hexagonal gallium mononitride, N_i–Al_Ga pair, charge 0, spin 1/2, about C1 symmetry, nucleus: Ga with 4 N at 1.91 to 1.95 Å, 2.49 Å from the atom with the most spin; HSE06; quadrupole coupling eQVzz/h of ⁶⁹Ga 30.9 MHz; field-gradient asymmetry η 0.49; net spin on the atom (in its Voronoi cell) 0.031 electrons; net s spin on the atom (in its PAW sphere) 0.009 electrons; net p spin on the atom (in its PAW sphere) 0.023 electrons; net d spin on the atom (in its PAW sphere) 0.013 electrons
beta-gallium sesquioxide (C2/m), Vac_Ga–N_O pair, charge +3, spin 1/2, on the Ga site with 4 O at a mean 1.84 Å and the O site with 3 Ga at a mean 1.91 Å, about Cs symmetry, nucleus: Ga with 5 O at 1.89 to 2.04 Å, 3.22 Å from the atom with the most spin; r²SCAN on HSE06 geometries; quadrupole coupling eQVzz/h of ⁶⁹Ga 16.5 MHz; net spin on the atom (in its Voronoi cell) 0.003 electrons
indium gallium zinc oxide (P2/m), Ag_Ga center, Ga and Zn ordered in rows, charge +1, spin 1/2, about Cs symmetry, nucleus: Ga with 5 O at 1.89 to 2.14 Å, 2.14 Å from the atom with the most spin; HSE06; quadrupole coupling eQVzz/h of ⁶⁹Ga 15.1 MHz; field-gradient asymmetry η 0.30; net spin on the atom (in its Voronoi cell) -0.006 electrons; net s spin on the atom (in its PAW sphere) -0.003 electrons; net p spin on the atom (in its PAW sphere) -0.004 electrons